Calculated properties

the hexagonal V4AuAlC2(11-20) surface [P-6m2] (film 7.2 angstroms in thickness) was studied in r2SCAN, where its N(E) within ~0.2 eV of EF equals 0.742 states/eV per atom.
The (010) surface of V3WRu2 [Cmmm] (12.7 Å film) was studied in HSEsol, where its N(E) within ~0.2 eV of EF equals 0.447 states/eV per atom.
Within r2SCAN, tetragonal SmScSi [I4/mmm] is found to have a N(E) within ~0.2 eV of EF of 1.495 states/eV per atom, a spin polarisation in the vicinity of the Fermi level of 85.86 % and a maximum spin magnetic moment on a single atom of 5.379 μB.
Within HISS, the rhombohedral Ru2Ni2Cu3(11-20) surface [R3m] (film 6.4 angstroms in thickness) is found to have a N(E) within ~0.2 eV of EF of 0.271 states/eV per atom, a spin polarisation in the vicinity of the Fermi level of -18.94 % and a maximum spin magnetic moment on a single atom of 1.824 μB.
The (110) surface of CoPt3 [P4/mmm] (7.7 Å film) was studied in PBEsol (remark: doubtful), where its N(E) within ~0.2 eV of EF equals 1.171 states/eV per atom.
Sc2InS [R3m] was studied in r2SCAN, where its N(E) within ~0.2 eV of EF equals 0.507 states/eV per atom and its ⟨vF⟩ equals 3.724 10⁵ m/s.
the hexagonal TiPo(10-10) surface [P6_3/mmc] (film 6.5 angstroms in thickness) was studied in LDA, where its N(E) within ~0.2 eV of EF equals 1.183 states/eV per atom.
Within vdW-DF2, rhombohedral Ag7Cu2 [R-3] is found to have a N(E) within ~0.2 eV of EF of 0.257 states/eV per atom.
Within r2SCAN, the trigonal PtCu4Ga(10-10) surface [P-3m1] (film 14.4 angstroms in thickness) is found to have a N(E) within ~0.2 eV of EF of 0.294 states/eV per atom.
the hexagonal YCuP(11-20) surface [P-6m2] (film 9.7 angstroms in thickness) was studied in PBEsol, where its N(E) within ~0.2 eV of EF equals 0.588 states/eV per atom.
the orthorhombic MgLa2(001) surface [Cmcm] (film 5.7 angstroms in thickness) was studied in r2SCAN (remark: doubtful: the cells may differ in a second way, such as a distortion that only some of them made, so their differences needn't come from the stated change), where its N(E) within ~0.2 eV of EF equals 1.271 states/eV per atom.
Within HSE06, the (101) surface of Ag3Cu2 [P4/mmm] (11.1 Å film) is found to have a N(E) within ~0.2 eV of EF of 0.236 states/eV per atom.
Within OFR2, the tetragonal CaY2Ru(110) surface [P4/mmm] (film 12.0 angstroms in thickness) (remark: doubtful) is found to have a N(E) within ~0.2 eV of EF of 0.941 states/eV per atom.
Within HSE06, the tetragonal SrNi2Sb2(100) surface [P4/nmm] (film 8.9 angstroms in thickness) is found to have a N(E) within ~0.2 eV of EF of 0.371 states/eV per atom.
the tetragonal BaMg2PtAu(100) surface [I4mm] (film 4.4 angstroms in thickness) was studied in r2SCAN+D3(BJ) (remark: doubtful), where its N(E) within ~0.2 eV of EF equals 0.629 states/eV per atom.
Within PBEsol, the rhombohedral Ru2Ir2CuAl3(10-10) surface [R-3m] (film 3.6 angstroms in thickness) is found to have a N(E) within ~0.2 eV of EF of 0.969 states/eV per atom.
Y3Al [Pm-3m] was studied in HSE12s, where its N(E) within ~0.2 eV of EF equals 1.043 states/eV per atom and its ⟨vF⟩ equals 3.586 10⁵ m/s.
Within r2SCAN+rVV10, the (010) surface of La2NiAu2 [C2/m] (8.0 Å film) is found to have a N(E) within ~0.2 eV of EF of 0.645 states/eV per atom.
tetragonal CaCo2BP [I4mm] was studied in HSE12s, where its N(E) within ~0.2 eV of EF equals 0.203 states/eV per atom.
tetragonal Ti8Nb [I4/mmm] was studied in PBEsol, where its N(E) within ~0.2 eV of EF equals 1.603 states/eV per atom.
the hexagonal Zr3CoNi2Al3(10-10) surface [P-62m] (film 5.9 angstroms in thickness) was studied in r2SCAN, where its N(E) within ~0.2 eV of EF equals 0.836 states/eV per atom.
trigonal LiZrSe2 [P-3m1] was studied in mBEEF, where its N(E) within ~0.2 eV of EF equals 0.405 states/eV per atom and its ⟨vF⟩ equals 5.164 10⁵ m/s.
The (110) surface of Mg4Pd5Au [P4/mmm] (6.8 Å film) was studied in HSE03, where its N(E) within ~0.2 eV of EF equals 0.276 states/eV per atom.
the rhombohedral Ti3Ru4Zn(11-20) surface [R-3m] (film 6.4 angstroms in thickness) was studied in PBEsol, where its N(E) within ~0.2 eV of EF equals 0.787 states/eV per atom.
Within r2SCAN+rVV10, the cubic TiRuRhAl(110) surface [F-43m] (film 4.3 angstroms in thickness) is found to have a N(E) within ~0.2 eV of EF of 0.641 states/eV per atom.
Within HSE06, hexagonal V2CrB6 [P6/mmm] is found to have a N(E) within ~0.2 eV of EF of 0.253 states/eV per atom, a spin polarisation in the vicinity of the Fermi level of -10.05 % and a maximum spin magnetic moment on a single atom of 2.349 μB.
Within PBEsol, the (001) surface of La4Zn2O [I4/mmm] (7.3 Å film) is found to have a N(E) within ~0.2 eV of EF of 0.895 states/eV per atom.
Within r2SCAN+SOC, MgRu2Sn2 [P4/mbm] is found to have a N(E) within ~0.2 eV of EF of 0.366 states/eV per atom.
the tetragonal Mg7Sn(100) surface [I4/mmm] (film 11.2 angstroms in thickness) was studied in PBEsol (remark: doubtful), where its N(E) within ~0.2 eV of EF equals 0.474 states/eV per atom.
Within LDA, the tetragonal Fe2IrAl3(101) surface [P4/mmm] (film 11.0 angstroms in thickness) is found to have a N(E) within ~0.2 eV of EF of 0.728 states/eV per atom, a spin polarisation in the vicinity of the Fermi level of -30.65 % and a maximum spin magnetic moment on a single atom of 2.739 μB.
Within TM, the orthorhombic TiV5(100) surface [Cmmm] (film 8.6 angstroms in thickness) is found to have a N(E) within ~0.2 eV of EF of 1.606 states/eV per atom.
Within r2SCAN, the tetragonal WIr5Al4(101) surface [P4/mmm] (film 11.4 angstroms in thickness) is found to have a N(E) within ~0.2 eV of EF of 0.356 states/eV per atom.